r2SCAN predicts that MnPd5Al2 (I4/mmm) has a mean Bader atomic volume of manganese of 11.7 Å^3, a mean Bader atomic volume of palladium of 18.7 Å^3 and a mean Bader atomic volume of aluminum of 5.5 Å^3. r2SCAN gives Hf4Cu2AsP (Pm) a reflectance at 450 nm of 42 %, a reflectance at 550 nm of 40 %, a reflectance at 633 nm of 43 % and a reflectance at 650 nm of 43 %. r2SCAN+rVV10 predicts that K2MnTiS4 (Fddd) has a V/N of 26.6 A^3/atom. r2SCAN gives In3AlN4 (Cm) an occupation n_5s per In atom of 0.8, an In 5s-band center vs. VBM (occupied states) of -5.74 eV, an occupation n_5p per In atom of 1.0, an In 5p-band center vs. VBM (occupied states) of -3.02 eV, an occupation n_3p per Al atom of 0.8 and an Al 3p-band center vs. VBM (occupied states) of -3.26 eV. r2SCAN+U predicts that Rb2UBr2Cl4 (C2/m) has a magnitude of ms(U) with SOC of 1.77 Bohr magnetons and a total ms (with SOC) of 1.90 μB per formula unit. r2SCAN gives ScFeCo (Imma) an elastic tensor component C11 of 203 GPa, an elastic tensor component C12 of 60.7 GPa, an elastic tensor component C13 of 103 GPa, an elastic tensor component C22 of 238 GPa, an elastic tensor component C23 of 107 GPa and an elastic tensor component C33 of 191 GPa. r2SCAN gives TiRhPtGa (I-4m2) a density of states at the Fermi level with spin-orbit coupling of 0.20 per eV per atom. r2SCAN predicts that HoB12H12 (C2/c) has a V/N of 10.2 A^3/atom.